| formula | system | theory | remark | average ΔE of reaction over the coverage range from zero to the present coverage [eV] |
|---|---|---|---|---|
| F-covered Rh(100) at a coverage of 0.9 F atoms/nm², starting from the clean surface | reaction F(g) → F(surface), periodic surface cell, 1.15 nm² in area | rev-vdW-DF2//r2SCAN+rVV10 | r2SCAN+rVV10 missed its lab check | -4.01 |